DFT results

## rhombohedral GeSiSn2 (space group R3m, No. 160), substitutional antimony impurity at the tin site (next to 1 Ge and 3 Si), 6.25% Sb-doped
r2SCAN results
lattice parameter a: 4.305 Å
unit cell dimension c: 42.10 Å
⟨dNN⟩ (dopant site, 4-fold coordination): 2.679 Å
volume change per atom: 0.783 %

## Si2CGe (space group R3m), neutral O interstitial, 28-atom cell
PBEsol results
electronic density of states near the Fermi level (within about 0.4 eV): 0.147 states/eV per atom

## GaNbSi2 (space group P21), (001) surface, 10.0 Å film
MACE-MPA-0 (machine-learned potential) results
surface energy γ: 0.86 J/m^2

## Cd2HgS3 (space group P3m1), neutral Cd vacancy (site 1 of 4), 36-atom cell
rSCAN results
remark: doubtful: the moment doesn't fit the electron count, so bands are partly filled on this k-mesh
net magnetic moment of the simulation cell (spin only): 1.038 μB
max. atomic spin moment ms: 0.158 μB

## rhombohedral Al2SeTe (space group R3m, No. 160), 2D sheet, 1 monolayer
HSE03 results
remark: doubtful
VBM depth below vacuum: 5.54 eV

## S2Si, (110) thin film, t ≈ 14 Å, outermost S atoms replaced with Te
HSE06 results
VBM depth below vacuum: 6.39 eV

## hexagonal IrRu5 (space group P-6m2, No. 187)
PBEsol results
electronic density of states near the Fermi level (within about 0.4 eV): 0.817 states/eV per atom

## orthorhombic C6LiNa5(010) (space group Imm2, No. 44), slab thickness = 18.2 Å
PBEsol results
conduction band minimum below the vacuum level: 1.50 eV

## Hf3SnGe2Si2O16 (space group P1)
PBEsol results
volume: 21.8 Å³ per atom

## TiRhCoAl (space group P4mm), (110) surface, 8.5 Å film
r2SCAN results
remark: doubtful
electronic density of states near the Fermi level (within about 0.2 eV): 0.314 states/eV per atom

## LaMn2Ge2 (space group I4/mmm)
MACE-MPA-0 (machine-learned potential) results
volume: 18.7 Å³ per atom

## trigonal Al2CaSi2(11-20) (space group P-3m1, No. 164), slab thickness = 4.1 Å
PBEsol results
theoretical minimum direct band gap: 0.877 eV

## monoclinic AlIn2PSb2(010) (space group Cm, No. 8), slab thickness = 8.8 Å
LDA results
conduction band minimum below the vacuum level: 4.13 eV

## monoclinic LiNaSe4Y2 (space group C2/m, No. 12), neutral yttrium self-interstitial, calculated in a cell of 32 atoms
PBEsol results
maximum displacement of a host atom from its unrelaxed position: 3.618 Å

## trigonal Al3N4Y(11-20) (space group P3m1, No. 156), slab thickness = 8.2 Å
PBEsol results
conduction band minimum below the vacuum level: 2.43 eV

## tetragonal SSiZr (space group P4/nmm, No. 129)
PBE results
remark: doubtful: it includes the strain energy of another functional's geometry
ΔHf: -1.24 eV per atom

## orthorhombic Mo3N2W (space group Imm2, No. 44)
PBE results
electronic density of states near the Fermi level (within about 0.2 eV): 0.555 states/eV per atom

## Cd3F2BrCl3 (space group Fmm2)
PBEsol results
average distance from Cl to its 3 nearest neighbors: 2.621 Å

## bcc Tl
MACE-MPA-0 (machine-learned potential) results
K0: 21 GPa
measured: Tl (P63/mmc): bulk modulus 35.9 GPa (298 K, isothermal)

## wurtzite CdTe (space group P63mc), (10-10) surface, 16.2 Å film
PBEsol results
VBM depth below vacuum: 5.34 eV
measured: CdTe (F-43m): ionisation energy 5.8 eV

## 4H-I2Pb, 2D sheet, 1 monolayer
PBEsol+D3(BJ) results
electron effective mass m*: 0.27 mₑ

## orthorhombic AuLiTe (space group Fddd, No. 70)
PBEsol results
remark: doubtful: it relaxed to a cell whose proportions differ from the given one's by over 8%
theoretical largest Eg near the Fermi energy: 1.129 eV
theoretical HOMO-LUMO gap: 1.129 eV

## tetragonal GeO4Si (space group P-42_1m, No. 113)
PBE results
theoretical minimum direct band gap: 2.918 eV

## rhombohedral CCaN2(11-20) (space group R-3m, No. 166), slab thickness = 9.3 Å
PBE results
VBM depth below vacuum: 4.35 eV

## tetragonal CdCl4OTl4 (space group I4/mmm, No. 139), neutral hydrogen in an interstitial position, 30-atom host supercell, chemical potentials taken from the elemental phases
rev-vdW-DF2 results
defect formation enthalpy ΔHf: 0.70 eV

## orthorhombic AlInN2(100) (space group Pna2_1, No. 33), slab thickness = 8.6 Å
PBEsol results
surface energy γ: 1.75 J/m^2

## orthorhombic Al4As3P (space group Amm2, No. 38)
HSE06 results
theoretical largest Eg near the Fermi energy: 1.966 eV
theoretical HOMO-LUMO gap: 1.966 eV

## chalcopyrite BeSiN2 (space group I-42d), (110) surface, 10.1 Å film
rSCAN results
VBM depth below vacuum: 6.44 eV

## orthorhombic CoNi3Si8 (space group Pmmm, No. 47), neutral cobalt-on-silicon antisite defect (next to 2 Co, 2 Ni and 6 Si), calculated in a cell of 24 atoms
LDA results
electronic density of states near the Fermi level (within about 0.4 eV): 0.399 states/eV per atom
spin polarisation of the electronic states near the Fermi level: -14.90 %
net magnetic moment of the simulation cell (spin only): 1.222 μB
max. atomic spin moment ms: 0.911 μB

## Au5CuSn6 (space group P-3m1), (10-10) surface, 11.2 Å film
r2SCAN results
remark: doubtful: it includes the strain energy of another functional's geometry
surface energy γ: 0.70 J/m^2

## phenacite-type Ge3N4(0001), slab thickness = 4.6 Å
LDA results
remark: doubtful: it includes the strain energy of another functional's geometry
surface energy γ: 2.41 J/m^2

## trigonal AsGa3Sb2 (space group P3m1, No. 156), neutral arsenic-on-gallium antisite defect (next to 3 As and 1 Sb), 24-atom host supercell, chemical potentials taken from the elemental phases
PBE results
defect formation enthalpy ΔHf: 1.44 eV